Q: What does SG4 give for triclinic Cu1 H1 Li1 P1 S4 [P1, #1]?
A: The elastic Debye temperature is 301.5 K.

Task: estimate the r2SCAN meta-GGA result for orthorhombic B4 C2 Ce2 Co3 Ir1 [C222, #21].
Answer: mean distance from Co to its 4 nearest neighbours 2.076 Å

Q: What does r2SCAN meta-GGA give for a monoclinic Au1 Cu1 Ni3 Sn2(010) slab [Cm, #8] (5.9 Å film)?
A: The density of states within about 0.2 eV of the Fermi level is 0.682 states/eV per atom.

Q: What does BEEF-vdW give for an orthorhombic Al2 Au6 Cu1(010) slab [Fmmm, #69] (11.2 Å film)?
A: The work function is 4.80 eV.

Task: estimate the r2SCAN meta-GGA result for tetragonal F7 K2 Mn2 Rb1 [I4/mmm, #139] (remark: not the ground state).
Answer: lattice constant a 4.204 Å and lattice constant c 21.60 Å

Q: What does GGA-PBEsol give for orthorhombic Ni3 Pt1 Si3 Ti1 [Cmm2, #35]?
A: The formation energy is -0.49 eV per atom.

Task: estimate the GGA-PBEsol result for a monoclinic Ag2 Ca8 Rh1(100) slab [C2/m, #12] (8.7 Å film).
Answer: work function 2.82 eV

Q: What does r2SCAN meta-GGA give for a neutral Ti vacancy (site 2 of 2) in HfZrTi2Si8 [Pm] (24-atom cell, from the pure elements)?
A: The formation energy is 3.29 eV.

Task: estimate the PET-MAD-S 1.6 (machine-learned potential) result for a neutral Sb vacancy (next to 2 Au and 8 Ti) in Ti10AuSb5 [C2] (32-atom cell, from the pure elements).
Answer: formation energy 3.17 eV

Task: estimate the r2SCAN meta-GGA result for monoclinic Co2 Mo1 Rh3 Ru1 Ta1 [Pm, #6].
Answer: density 12.48 g/cm³, mean distance to the nearest neighbour 2.616 Å, lattice constant a 5.348 Å, lattice constant b 4.278 Å, lattice constant c 5.374 Å and β of the conventional cell 119.4 °

Task: estimate the LDA+U result for Au substituting for Os in GdOs2Si2 [I4/mmm] (1 in 10).
Answer: density of states within about 0.4 eV of the Fermi level 0.475 states/eV per atom, spin polarisation near the Fermi level -3.43 %, net spin moment of the cell 35.55 μB and largest spin moment on one atom 6.913 μB

Task: estimate the DSH result for N substituting for O (site 3 of 3) in BeV2O6 [C2] (8.33% N).
Answer: calculated widest gap near the Fermi level 3.643 eV, calculated gap between filled and empty levels 3.643 eV, net spin moment of the cell 1 μB and largest spin moment on one atom 0.748 μB

Task: estimate the r2SCAN+D3(BJ)+SOC result for Mg-site Al in tetragonal La4 Mg1 Zn1 [P4/mmm, #123] (1 in 4).
Answer: density of states within about 0.4 eV of the Fermi level 1.122 states/eV per atom

Task: estimate the MACE-MPA-0 (machine-learned potential) result for S-site P (2-fold site) in monoclinic Ge1 Pd1 S2 Se1 [C2/m, #12] (1 in 12) (remark: doubtful: it includes the strain energy of another functional's geometry).
Answer: substitution energy 1.41 eV

Q: What does GGA-PBEsol give for a monoclinic Cu2 In2 Mg1 S5(010) slab [Cm, #8] (3.9 Å film)?
A: The electron affinity is 4.14 eV.

Q: What does r2SCAN+D3(BJ) give for trigonal S5 Se1 Sn3 [P31m, #157]?
A: The mean electron effective mass is 0.42 electron masses.